With PBEsol on HSE06 geometries, we obtain for Au on Al's site in wurtzite AlN (P63mc) (charge 0, spin 1, about C1 symmetry) a total net spin on aluminum atoms of 0.10 electrons, a total net spin on gold atoms of 0.60 electrons and a total net spin on nitrogen atoms of 1.30 electrons. Calculations on the Al_Si-Al_Si associate in 3C-carborundum (3C structure, defect charge -1, spin state S = 1/2, approximate point group C_2v) with PBEsol on HSE06 geometries yield a total net spin on aluminum atoms of 0.05 electrons, a total net spin on carbon atoms of 0.89 electrons and a total net spin on silicon atoms of 0.06 electrons. With PBEsol on HSE06 geometries, we obtain for the Cl_O-Ge_Al associate in sapphire (aluminum(III) oxide) (q = +1, S = 1/2, approximately C1 symmetry) (remark: this charge is never the stable one) a total net spin on aluminum atoms of 0.03 electrons, a total net spin on chlorine atoms of 0.07 electrons, a total net spin on germanium atoms of 0.36 electrons and a total net spin on oxygen atoms of 0.54 electrons. With r2SCAN on HSE06 geometries, we obtain for the Al_C-Cᵢ associate in diamond (carbon) (q = 0, S = 1/2, approximately C1 symmetry) a total net spin on aluminum atoms of 0.00 electrons and a total net spin on carbon atoms of 1.00 electrons. Calculations on the Al_Sn-Ga_Sn associate in rutile tin(IV) oxide (P4₂/mnm) (q = -1, S = 1/2, approximate Cs symmetry) with DFT-HSE06 yield a total net spin on aluminum atoms of -0.01 electrons, a total net spin on gallium atoms of -0.01 electrons, a total net spin on oxygen atoms of 1.02 electrons and a total net spin on tin atoms of -0.01 electrons. With DFT-HSE06, we obtain for Al on In's site next to Zn on In's site in bixbyite In2O3 (Ia-3) (charge 0, spin 1/2, on the In site with 6 O at a mean 2.18 Å and the In site with 6 O at a mean 2.19 Å, about C1 symmetry) (remark: a lower, rearranged state exists) a total net spin on aluminum atoms of -0.01 electrons, a total net spin on indium atoms of -0.02 electrons, a total net spin on oxygen atoms of 1.03 electrons and a total net spin on zinc atoms of 0.00 electrons. Calculations on the Al_Si-Naᵢ associate in quartz (silicon(IV) oxide) (P3₂21) (q = +1, S = 1/2, approximately C1 symmetry) with PBEsol on HSE06 geometries (remark: HSE06, which gave the structure, may spread the hole too far) yield a total net spin on aluminum atoms of -0.01 electrons, a total net spin on sodium atoms of 0.00 electrons, a total net spin on oxygen atoms of 1.02 electrons and a total net spin on silicon atoms of -0.01 electrons. With PBEsol on HSE06 geometries, we obtain for the Al_Ga-Mg_Ga associate in α-gallium mononitride (q = 0, S = 1/2, approximately C1 symmetry) (remark: may not be the lowest state of this charge; not fully relaxed; the cell is far too small for this state; not a gapped ground state in this method) a total net spin on aluminum atoms of 0.00 electrons, a total net spin on gallium atoms of 0.01 electrons, a total net spin on magnesium atoms of 0.00 electrons and a total net spin on nitrogen atoms of 0.99 electrons. Calculations on Al on Ga's site next to Li on Ga's site in β-Ga2O3 (C2/m) (charge -1, spin 1/2, on the Ga site with 4 O at a mean 1.84 Å and the Ga site with 6 O at a mean 2.00 Å, about C1 symmetry) with DD-PBE0 on HSE06 geometries yield a total net spin on aluminum atoms of 0.00 electrons, a total net spin on gallium atoms of -0.02 electrons, a total net spin on lithium atoms of 0.00 electrons and a total net spin on oxygen atoms of 1.02 electrons. Calculations on Al on Y's site next to Si on Y's site in cubic Y2O3 (Ia-3) (charge 0, spin 1/2, on the Y site with 6 O at a mean 2.28 Å and the Y site with 6 O at a mean 2.28 Å, about C1 symmetry) with PBEsol on HSE06 geometries (remark: this charge is never the stable one) yield a total net spin on aluminum atoms of 0.00 electrons, a total net spin on oxygen atoms of 0.39 electrons, a total net spin on silicon atoms of 0.01 electrons and a total net spin on yttrium atoms of 0.60 electrons. Calculations on the Al_Zr-Si_Hf associate in HfZrO₄ (hafnium zirconate) (Pc) (ferroelectric orthorhombic phase with alternating (001) planes of Hf and Zr, q = 0, S = 1/2, near-C1 symmetry) with PBEsol on HSE06 geometries (remark: a lower, rearranged state exists) yield a total net spin on aluminum atoms of 0.00 electrons, a total net spin on hafnium atoms of 0.00 electrons, a total net spin on oxygen atoms of 1.02 electrons, a total net spin on silicon atoms of -0.01 electrons and a total net spin on zirconium atoms of -0.01 electrons.